DFT results

We ran PET-OMat-S (machine-learned potential) on tetragonal Al1 Cu3 Mn2 (P4mm, No. 99) (remark: without LO-TO splitting) and found that its highest optical phonon frequency at Γ is 294 1/cm.
We ran PET-MAD-S 1.6 (machine-learned potential) on tetragonal Ca1 Sb1 Sr1 (I4/mmm, No. 139) (remark: without LO-TO splitting) and found that its highest optical phonon frequency at Γ is 206 1/cm.
We ran MEAM (force field) on trigonal Fe7 Mn3 (P3m1, No. 156) (remark: without LO-TO splitting) and found that its highest optical phonon frequency at Γ is 254 1/cm.
We ran Stillinger-Weber (force field) on rhombohedral Cd1 Hg1 S1 Te1 (R3m, No. 160) (+2% biaxial (0001) strain at constant perpendicular cell length) (remark: without LO-TO splitting) and found that its highest optical phonon frequency at Γ is 313 1/cm.
When tetragonal Au1 Cd2 In1 S4 (I-42m, No. 121) is calculated with PET-MAD-S 1.6+D3(BJ) (machine-learned potential) (remark: without LO-TO splitting), the highest optical phonon frequency at Γ is 311 1/cm.
When orthorhombic Co2 Mo3 Ru3 (Pmm2, No. 25) is calculated with MACE-MPA-0 (machine-learned potential) (remark: without LO-TO splitting), the highest optical phonon frequency at Γ is 191 1/cm.
When TlNa4Cl5 (Immm) is calculated with vdW-DF-cx (remark: without LO-TO splitting), the highest optical phonon frequency at Γ is 226 1/cm.
When hexagonal Bi2 Mn6 Ni1 (P-62m, No. 189) is calculated with PET-OMat-S (machine-learned potential) (remark: not the ground state; without LO-TO splitting), the highest optical phonon frequency at Γ is 253 1/cm.
When rock-salt YTe (Fm-3m) is calculated with GGA-PBEsol (remark: without LO-TO splitting), the highest optical phonon frequency at Γ is 177 1/cm.
We ran PET-MAD-S 1.6 (machine-learned potential) on La4BiTe3 (Cmmm) (remark: without LO-TO splitting) and found that its highest optical phonon frequency at Γ is 132 1/cm.
We ran PET-OMAD-S (machine-learned potential) on triclinic Hg1 Sn2 Te5 Zn2 (P1, No. 1) (remark: without LO-TO splitting) and found that its highest optical phonon frequency at Γ is 189 1/cm.
When orthorhombic C2 N2 Se1 (Cmce, No. 64) (at 2 GPa) is calculated with MACE-MPA-0+D3(BJ) (machine-learned potential) (remark: doubtful: it relaxed to a cell whose proportions differ from the given one's by over 8%; without LO-TO splitting), the highest optical phonon frequency at Γ is 2237 1/cm.
We ran PET-OMat-S+D3(BJ) (machine-learned potential) on trigonal As2 Cs1 K1 Pb2 (P3m1, No. 156) (remark: without LO-TO splitting) and found that its highest optical phonon frequency at Γ is 187 1/cm.
When cubic Sn1 Zn3 (Pm-3m, No. 221) is calculated with SevenNet-0 (machine-learned potential) (remark: without LO-TO splitting), the highest optical phonon frequency at Γ is 108 1/cm.
We ran MACE-MPA-0 (machine-learned potential) on Ti6Cd2C (Fm-3m) (remark: without LO-TO splitting) and found that its highest optical phonon frequency at Γ is 456 1/cm.
We ran PET-OMat-S (machine-learned potential) on rhombohedral Al2 S5 Se1 Zn3 (R3, No. 146) (remark: without LO-TO splitting) and found that its highest optical phonon frequency at Γ is 417 1/cm.
When monoclinic C32H16O6 (P2_1/c, No. 14) (at 3 GPa) is calculated with PET-OMAD-S+D3(BJ) (machine-learned potential) (remark: without LO-TO splitting), the highest optical phonon frequency at Γ is 3149 1/cm.
We ran PET-OMat-S (machine-learned potential) on NiLi8 (I4/mmm) (remark: without LO-TO splitting) and found that its highest optical phonon frequency at Γ is 401 1/cm.
When orthorhombic Ge3 Sn1 Te4 (Pmmm, No. 47) is calculated with MACE-MPA-0 (machine-learned potential) (remark: without LO-TO splitting), the highest optical phonon frequency at Γ is 142 1/cm.
We ran GGA-PBEsol on hexagonal B1 Mg2 N3 Zn1 (P6_3/mmc, No. 194) (remark: without LO-TO splitting) and found that its highest optical phonon frequency at Γ is 1835 1/cm.
When TeAsI (P3m1) is calculated with rev-vdW-DF2 (remark: without LO-TO splitting), the highest optical phonon frequency at Γ is 208 1/cm.
When rhombohedral Cu1 P1 Se1 Te1 (R3m, No. 160) is calculated with PET-MAD-S 1.6 (machine-learned potential) (remark: without LO-TO splitting), the highest optical phonon frequency at Γ is 314 1/cm.
We ran r²SCAN on hcp Au (P63/mmc) (remark: without LO-TO splitting) and found that its highest optical phonon frequency at Γ is 134 1/cm.
When rhombohedral Br2 Sr2 Te1 (R-3m, No. 166) is calculated with MACE-MPA-0+D3(BJ) (machine-learned potential) (remark: without LO-TO splitting), the highest optical phonon frequency at Γ is 152 1/cm.